Formula; Symmetry; System; Theory; Remark; Result
RuCo2NiAl4; No. 123; ruthenium-site manganese, sublattice concentration 1/4; r²SCAN; doubtful: the cells may be in different spin or electronic states, so their differences needn't come from the stated change; "lattice constant a 5.743 Å; lattice constant c 2.919 Å; mean distance from the doped site to its 8 nearest neighbours 2.565 Å; change in volume per atom 0.553 %"
NiPtSn; No. 11; -; r²SCAN; -; "lattice constant a 3.918 Å; lattice constant b 3.924 Å; lattice constant c 6.322 Å; density 12.73 g/cm³; mean distance to the nearest neighbour 2.555 Å; mean distance from Ni to its 11 nearest neighbours 2.904 Å"
CaHfPd6; No. 123; calcium-site sodium, sublattice concentration 1/4; r²SCAN; -; "lattice constant a 4.036 Å; lattice constant c 8.016 Å; mean distance from the doped site to its 12 nearest neighbours 2.878 Å; change in volume per atom -0.808 %"
ordered Ba0.5Sr0.5; -; slab cut parallel to the (001) plane, approximately 10 Å thick; PBEsol; -; "lattice constant a 9.540 Å; mean distance to the nearest neighbour 4.118 Å; height between the outermost atoms 7.337 Å"
TiVCoAl; F-43m; -; r²SCAN; -; "lattice constant a 6.008 Å; density 5.658 g/cm³; mean distance to the nearest neighbour 2.602 Å; shortest distance between two atoms 2.602 Å"
Ti2GaN; P63/mmc; Pb substituting for Ti, 6.25% Pb; r²SCAN; -; "lattice constant a 3.013 Å; lattice constant c 13.62 Å; mean distance from the doped site to its 3 nearest neighbours 2.672 Å; change in volume per atom 3.930 %"
Ti5VC3N3; Pm; P substituting for N (next to 5 Ti and 1 V), 1 in 6; r²SCAN; -; "lattice constant a 4.347 Å; lattice constant b 4.321 Å; lattice constant c 6.820 Å; mean distance from the doped site to its 6 nearest neighbours 2.315 Å; change in volume per atom 5.338 %"
Rh3BSn; I4/mcm; -; r²SCAN; -; "lattice constant a 5.731 Å; lattice constant c 8.478 Å"
chalcopyrite zinc silicon diarsenide; -; zinc-site gallium, sublattice concentration 1/8; r²SCAN; -; "lattice constant a 5.647 Å; lattice constant c 10.84 Å; mean distance from the doped site to its 4 nearest neighbours 2.471 Å; change in volume per atom 0.649 %"
CoGaSn; No. 216; gallium-site copper, sublattice concentration 1/8; r²SCAN; -; "lattice constant a 5.865 Å; mean distance from the doped site to its 4 nearest neighbours 2.563 Å; change in volume per atom -0.630 %"
MgIrAgIn; No. 216; -; r²SCAN; -; "lattice constant a 6.481 Å; density 10.72 g/cm³; mean distance to the nearest neighbour 2.806 Å; shortest distance between two atoms 2.806 Å"
Nb5S2; No. 139; -; r²SCAN; -; "lattice constant a 3.320 Å; lattice constant c 22.27 Å; density 7.152 g/cm³; mean distance to the nearest neighbour 2.623 Å; shortest distance between two atoms 2.529 Å"
Fe3Co; No. 12; -; PBEsol; -; "lattice constant a 5.615 Å; lattice constant b 11.19 Å; lattice constant c 2.799 Å"
magnesium carbodiimide (MgCN2); No. 166; carbon-site arsenic, sublattice concentration 1/8; HSE06; -; "lattice constant a 3.303 Å; lattice constant c 14.36 Å; mean distance from the doped site to its 2 nearest neighbours 1.668 Å; change in volume per atom 3.632 %"
Fr2WOCl5; I4mm; F substituting for O, 1 in 4; r²SCAN; -; "lattice constant a 7.330 Å; lattice constant c 10.59 Å; mean distance from the doped site to its nearest neighbour 1.877 Å; change in volume per atom 0.580 %"
magnesium metasilicate (MgSiO3); No. 44; oxygen-site sulfur (site 1 of 4), sublattice concentration 1/18; r²SCAN; -; "lattice constant a 2.818 Å; lattice constant b 10.96 Å; lattice constant c 5.898 Å; mean distance from the doped site to its nearest neighbour 2.170 Å; change in volume per atom 6.132 %"
Mg2CdS2Se; No. 36; magnesium-site gold, sublattice concentration 1/12; HSE06; -; "lattice constant a 12.32 Å; lattice constant b 7.186 Å; lattice constant c 6.696 Å; mean distance from the doped site to its 4 nearest neighbours 2.569 Å; change in volume per atom 0.063 %"
platinous sulfide (PtS); No. 84; sulfur-site iodine, sublattice concentration 1/16; r²SCAN; -; "lattice constant a 6.520 Å; lattice constant c 6.667 Å; mean distance from the doped site to its 4 nearest neighbours 2.553 Å; change in volume per atom 2.951 %"
ordered Ge0.5Si3.5C; No. 8; -; r²SCAN; -; "lattice constant a 6.189 Å; lattice constant b 3.574 Å; lattice constant c 14.97 Å; density 2.970 g/cm³; mean distance to the nearest neighbour 2.122 Å; mean distance from Ge to its 4 nearest neighbours 2.113 Å"
In2AlAs3; P63mc; Sn substituting for In (site 1 of 2), 1 in 16; r²SCAN; -; "lattice constant a 4.213 Å; lattice constant c 20.84 Å; mean distance from the doped site to its 4 nearest neighbours 2.642 Å; change in volume per atom 0.605 %"
Sb4Te3; No. 166; antimony-site cadmium (3-fold site), sublattice concentration 1/16; PBEsol; -; "lattice constant a 4.288 Å; lattice constant c 40.17 Å; mean distance from the doped site to its 3 nearest neighbours 2.901 Å; change in volume per atom -1.527 %"
Sr2TaNO3; No. 63; -; HSE06; -; "lattice constant a 12.49 Å; lattice constant b 5.779 Å; lattice constant c 5.719 Å; density 6.730 g/cm³; mean distance to the nearest neighbour 2.139 Å; mean distance from Ta to its 6 nearest neighbours 2.027 Å"
beta-bismuth orthoniobate; -; bismuth-site silicon (6-fold site), sublattice concentration 1/4; HSE06; -; "lattice constant a 5.454 Å; lattice constant b 7.665 Å; lattice constant c 8.088 Å; mean distance from the doped site to its 6 nearest neighbours 2.356 Å; change in volume per atom 0.216 %"
Ca2NiSn2; No. 12; tin-site arsenic (9-fold site), sublattice concentration 1/12; r²SCAN; -; "lattice constant a 11.06 Å; lattice constant b 4.527 Å; lattice constant c 10.92 Å; mean distance from the doped site to its nearest neighbour 2.458 Å; change in volume per atom -1.697 %"
Ti3MoC3; No. 63; carbon-site silicon (site 2 of 2), sublattice concentration 1/12; r²SCAN; -; "lattice constant a 8.778 Å; lattice constant b 8.549 Å; lattice constant c 4.375 Å; mean distance from the doped site to its 6 nearest neighbours 2.329 Å; change in volume per atom 4.195 %"
Pd5CdP; P4/mmm; -; r²SCAN; -; "lattice constant a 3.939 Å; lattice constant c 6.985 Å"
zirconium(IV) selenide (ZrSe2); No. 194; selenium-site phosphorus (site 2 of 2), sublattice concentration 1/24; r²SCAN+D3(BJ); -; "lattice constant a 3.757 Å; lattice constant c 24.99 Å; mean distance from the doped site to its 3 nearest neighbours 2.511 Å; change in volume per atom 0.593 %"
SrIrZn2; R3m; Pt substituting for Ir, 1 in 8; PBEsol; -; "lattice constant a 4.340 Å; lattice constant c 15.90 Å; mean distance from the doped site to its 6 nearest neighbours 2.584 Å; change in volume per atom 0.330 %"
WPt2; Immm; Si substituting for W, 1 in 9; r²SCAN; -; "lattice constant a 2.768 Å; lattice constant b 3.934 Å; lattice constant c 8.327 Å; mean distance from the doped site to its 12 nearest neighbours 2.775 Å; change in volume per atom -0.366 %"
Ir2CoNiAl4; No. 123; nickel-site silver, sublattice concentration 1/4; r²SCAN; -; "lattice constant a 4.212 Å; lattice constant c 5.834 Å; mean distance from the doped site to its 8 nearest neighbours 2.663 Å; change in volume per atom 1.738 %"
BaAg2Sn2; No. 139; barium-site rubidium, sublattice concentration 1/5; r²SCAN; -; "lattice constant a 4.859 Å; lattice constant c 11.50 Å; mean distance from the doped site to its 16 nearest neighbours 3.755 Å; change in volume per atom 0.330 %"
Ag7Al; No. 2; -; r²SCAN; -; "lattice constant a 4.998 Å; lattice constant b 5.004 Å; lattice constant c 5.772 Å"